formula, symmetry, system, method, remark, overall reaction energy per atom removed [eV]
bulk Y2O3, Ia-3, etch reaction 1/2 Y2O3(s) + 3 HCl(g) + NH3(g) → YCl3(NH3)(g) + 1.5 H2O(g), RPBE//r2SCAN+rVV10, only r2SCAN+rVV10 has a lab check's verdict, -1.03